Computed values

| compound | space group | case | functional | remark | highest Γ-point phonon frequency [1/cm] |
|---|---|---|---|---|---|
| SrCoHgGa2 | P4/mmm | - | MACE-MPA-0 (machine-learned potential) | without LO-TO splitting | 296 |
| Na2GeBr3Cl2I | Cm | - | PET-OMat-S (machine-learned potential) | without LO-TO splitting | 251 |
| Nb16AgAu | C2/m | - | DFT-PBEsol | without LO-TO splitting | 230 |
| SrSnZr2O6 | R3 | - | MACE-MPA-0 (machine-learned potential) | without LO-TO splitting | 599 |
| ordered Hf0.5Zr0.5O2 | Cmmm | - | DFT-PBEsol | without LO-TO splitting | 784 |
| AlW8 | I4/mmm | - | MACE-MPA-0 (machine-learned potential) | without LO-TO splitting | 272 |
| Co4PtPd2Ni3 | P4mm | - | MACE-MPA-0 (machine-learned potential) | without LO-TO splitting | 233 |
| TlCuBrI | P3m1 | - | DFT-PBEsol | without LO-TO splitting | 152 |
| NaInSe2 | R-3m | - | DFT-PBEsol | without LO-TO splitting | 201 |
| Mn3PbGe2 | P6/mmm | - | DFT-PBEsol | without LO-TO splitting | 313 |
| C40H60N2O6 | P-1 | at 1 GPa | PET-OMAD-S+D3(BJ) (machine-learned potential) | without LO-TO splitting | 3142 |
| Pd4Ir4Si3Ge | I4mm | - | DFT-PBEsol | without LO-TO splitting | 441 |
| Cs3SO4F | I4/mcm | - | SevenNet-0 (machine-learned potential) | without LO-TO splitting | 1010 |
| Ta2Fe3Co | P63/mmc | - | MACE-MPA-0 (machine-learned potential) | without LO-TO splitting | 276 |
| InAu2SnBi | C2/m | - | DFT-PBEsol | without LO-TO splitting | 163 |
| NbCr4Al3 | P4/mmm | - | DFT-PBEsol | without LO-TO splitting | 330 |
| CrCo5 | P4/mmm | - | MACE-MPA-0 (machine-learned potential) | without LO-TO splitting | 226 |
| Li7In | P-1 | - | DFT (LDA) | without LO-TO splitting | 382 |
| BaNi3O4 | Cmmm | - | PET-OMat-S (machine-learned potential) | not the ground state; without LO-TO splitting | 636 |
| Hf3TiC2O2 | P-3m1 | - | SevenNet-l3i5 (machine-learned potential) | without LO-TO splitting | 644 |
| KBaSb | P-62m | - | N12 | without LO-TO splitting | 148 |
| TaCd | Cmme | - | DFT (LDA) | without LO-TO splitting | 190 |
| TmMn2Sn2 | I4/mmm | - | PET-OMat-S (machine-learned potential) | without LO-TO splitting | 236 |
| C4H4N6S2 | C2/c | - | r²SCAN+D3(BJ) | without LO-TO splitting | 3259 |
| Ba2Cu2PSbF2 | P4mm | - | SevenNet-l3i5 (machine-learned potential) | without LO-TO splitting | 262 |
| RbGeTe2 | I4/mcm | - | PET-OMat-S (machine-learned potential) | without LO-TO splitting | 190 |
| CaGaIn | P63/mmc | - | SevenNet-l3i5 (machine-learned potential) | without LO-TO splitting | 179 |
| PbCdSn2S4 | Imma | - | PET-OMat-S (machine-learned potential) | without LO-TO splitting | 233 |
| Ta2MoCo9 | R3m | - | EAM (force field) | without LO-TO splitting | 296 |
| CsHgZn3As3 | Pmm2 | - | PET-MAD-S 1.6 (machine-learned potential) | without LO-TO splitting | 206 |
| YGaO3 | Pm-3m | - | MACE-MPA-0 (machine-learned potential) | without LO-TO splitting | 700 |
| Al3NiCu2 | P4mm | - | PET-OMat-S (machine-learned potential) | without LO-TO splitting | 387 |